Simulation summary

We ran r²SCAN+rVV10 on SiP2 (P-42m, no. 111) and found that its states at Fermi level is 0.156 per eV per atom. We ran r²SCAN on the palladium germanide Pd3Ge (I4/mcm, no. 140) and found that its states at Fermi level is 0.146 per eV per atom. We ran r²SCAN on the lanthanum titanium oxide LaTiO3 (R-3c, no. 167) and found that its states at Fermi level is 0.28 per eV per atom. We ran r²SCAN on CuAu7 (Im-3m) and found that its states at Fermi level is 0.311 per eV per atom. When Sc2ZrO2S2 (P63/mmc, no. 194) is calculated with r²SCAN, the states at Fermi level is 0.065 per eV per atom. When Ti3PbBi2 (P-6m2) is calculated with r²SCAN, the states at Fermi level is 0.76 per eV per atom. When NiCrO3 (R3c) is calculated with r²SCAN+rVV10, the states at Fermi level is 0.185 per eV per atom. We ran r²SCAN+U on CrVO4 (Cmmm) and found that its states at Fermi level is 0.267 per eV per atom. We ran r²SCAN+U on the potassium iron chromium oxide K2Fe2Cr3O9 (P-3m1, no. 164) and found that its states at Fermi level is 0.127 per eV per atom. We ran r²SCAN on the niobium telluride Nb5Te4 (I4/m, no. 87) and found that its states at Fermi level is 0.567 per eV per atom. When Cd3Sb5O14 (R-3m, no. 166) is calculated with r²SCAN, the states at Fermi level is 0.076 per eV per atom. We ran r²SCAN on the gadolinium carbide GdC4 (C2/m, no. 12) and found that its states at Fermi level is 0.27 per eV per atom.